First-principles data

Within r²SCAN, the neutral Ni vacancy (VNi) in NiCuAl3 (P3m1, trigonal) (30 atoms per supercell, pure elements as reference) is found to have an energy of formation of 2.3 eV.
A neutral O interstitial in Cu4BiP10 (R3m) (30-atom cell, from the pure elements) was studied in r²SCAN, where its energy of formation equals -1.9 eV.
The neutral Mg vacancy (VMg) in MgSc2Sn (P4/mmm, tetragonal) (32 atoms per supercell, pure elements as reference) was studied in r²SCAN, where its energy of formation equals 1.0 eV.
Neutral Rh on the La site (RhLa) in La2Rh3Co2B4 (Fmmm, orthorhombic) (33 atoms per supercell, pure elements as reference) was studied in HSE (remark: doubtful: it includes the strain energy of another functional's geometry), where its energy of formation equals 1.5 eV.
The neutral O vacancy (VO) in RbLaMo2O8 (P4/nnc, tetragonal) (24 atoms per supercell, pure elements as reference) was studied in HSE, where its energy of formation equals 4.8 eV.
Neutral C at an interstitial site (C(i)) in IrCu8 (I4/mmm, tetragonal) (Ir-rich limit, 27-atom supercell) was studied in r²SCAN, where its energy of formation equals 0.8 eV.
Within PET-OMat-S (machine-learned potential), the neutral Ru vacancy (VRu) in ScZrRuAg (P4mm, tetragonal) (32 atoms per supercell, pure elements as reference) is found to have an energy of formation of 2.0 eV.
Within r²SCAN, the neutral Zn vacancy (VZn) (site 2 of 4) in Mg3Zn8Sn (P3m1, trigonal) (36 atoms per supercell, pure elements as reference) is found to have an energy of formation of 0.2 eV.
Within r2SCAN+D4, a neutral In-on-P antisite (site 4 of 7) in InGa6P7 (R3m) (42-atom cell, from the pure elements) (remark: doubtful: it includes the strain energy of another functional's geometry) is found to have an energy of formation of 3.3 eV.
The neutral Se vacancy (VSe) (site 2 of 8) in ordered Ta0.5Nb0.5WSe4 (P3m1, trigonal) (36 atoms per supercell, pure elements as reference) was studied in rVV10, where its energy of formation equals 3.3 eV.
Within PET-OMAD-S (machine-learned potential), a neutral Zn vacancy in Mg5Ag2Zn (Pbam) (32-atom cell, from the pure elements) is found to have an energy of formation of 0.4 eV.
A neutral Ni vacancy in CaNi2Ga (P63/mmc) (32-atom cell, from the pure elements) was studied in SCAN+rVV10 (remark: doubtful: it includes the strain energy of another functional's geometry), where its energy of formation equals 0.8 eV.
A neutral Ga interstitial in SrPt2GaGe (P4/nmm) (30-atom cell, from the pure elements) was studied in GGA-PBEsol, where its energy of formation equals 1.4 eV.
A neutral Te-on-Sc antisite in Sc2SbTe (R-3m) (28-atom cell, from the pure elements) was studied in PET-OMAD-S (machine-learned potential), where its energy of formation equals 3.7 eV.
Within PET-OMAD-S (machine-learned potential), neutral Ag on the In site (AgIn) (site 2 of 2) in Ti12AgIn3 (P4/mmm, tetragonal) (32 atoms per supercell, pure elements as reference) is found to have an energy of formation of 1.0 eV.
Neutral B on the Ga site (BGa) in Sc2Rh5GaB2 (P4/mbm, tetragonal) (40 atoms per supercell, pure elements as reference) was studied in SevenNet-l3i5 (machine-learned potential), where its energy of formation equals 2.0 eV.
Within SevenNet-0 (machine-learned potential), the neutral Ni vacancy (VNi) in CrNi3 (P6_3/mmc, hexagonal) (Ni-rich limit, 24-atom supercell) is found to have an energy of formation of 1.6 eV.
Within BEEF-vdW, a neutral Sc-on-As antisite in Sc2SnAs (R-3m) (28-atom cell, from the pure elements) is found to have an energy of formation of 5.4 eV.
Within GGA-PBEsol, the neutral Rh vacancy (VRh) in Hf4RhAu (P4/mmm, tetragonal) (24 atoms per supercell, pure elements as reference) is found to have an energy of formation of 2.5 eV.
Neutral interstitial Mg (Mg(i)) in SrMg8Ir4 (I4/mmm, tetragonal) (52 atoms per supercell, pure elements as reference) was studied in SCAN+rVV10 (remark: doubtful: it includes the strain energy of another functional's geometry), where its energy of formation equals 1.9 eV.
The neutral Ga vacancy (VGa) (site 3 of 4) in Ga4Al2N5P (Cm, monoclinic) (36 atoms per supercell, pure elements as reference) was studied in AM05 (remark: doubtful: it includes the strain energy of another functional's geometry), where its energy of formation equals 4.4 eV.
Within DFT-LDA, neutral Te on the Cd site (TeCd) (next to 2 Se and 2 Te) in ordered Cd0.6Zn0.4Se0.8Te0.2 (Imm2, orthorhombic) (30 atoms per supercell, pure elements as reference) (remark: doubtful: it includes the strain energy of another functional's geometry) is found to have an energy of formation of 2.1 eV.
Within rMS-RPBEl, a neutral Li interstitial in cotunnite-type MnF2 (Pnma) (24-atom cell, Mn-rich) (remark: not the ground state; doubtful: it includes the strain energy of another functional's geometry) is found to have an energy of formation of 1.9 eV.
Neutral H at an interstitial site (H(i)) in Ca4NBiSe (Cmcm, orthorhombic) (28 atoms per supercell, pure elements as reference) was studied in PET-MAD-S 1.6+D3(BJ) (machine-learned potential), where its energy of formation equals 0.4 eV.
Neutral As on the Nb site (AsNb) in AsNbO4 (Pc, monoclinic) (24 atoms per supercell, pure elements as reference) was studied in r²SCAN, where its energy of formation equals 6.8 eV.
Neutral Mn on the Se site (MnSe) in MnNiSe2O8 (P-3m1, trigonal) (36 atoms per supercell, pure elements as reference) was studied in SCAN+rVV10 (remark: not the ground state; doubtful: it includes the strain energy of another functional's geometry), where its energy of formation equals -2.3 eV.
Within GGA-PBEsol, a neutral O vacancy (site 5 of 5) in TaNbO5 (Cc) (28-atom cell, from the pure elements) is found to have an energy of formation of 4.6 eV.
Within SevenNet-l3i5 (machine-learned potential), a neutral As vacancy (site 6 of 6) in Al7PAs6 (R3m) (42-atom cell, from the pure elements) is found to have an energy of formation of 3.5 eV.
The neutral Pd vacancy (VPd) in Sc4Ru3Pd (P4/mmm, tetragonal) (32 atoms per supercell, pure elements as reference) was studied in r²SCAN, where its energy of formation equals 2.4 eV.
Neutral Cu on the In site (CuIn) in CuInAl4O8 (F-43m, cubic) (56 atoms per supercell, pure elements as reference) was studied in MACE-MPA-0 (machine-learned potential), where its energy of formation equals 1.1 eV.
Within HSE, a neutral N interstitial in Sc6ZrS8 (Fm-3m) (30-atom cell, from the pure elements) (remark: doubtful: it includes the strain energy of another functional's geometry) is found to have an energy of formation of 1.4 eV.
Within r2SCAN+rVV10, a neutral La-on-K antisite in KLaTi2O6 (Imm2) (40-atom cell, from the pure elements) (remark: doubtful) is found to have an energy of formation of -3.6 eV.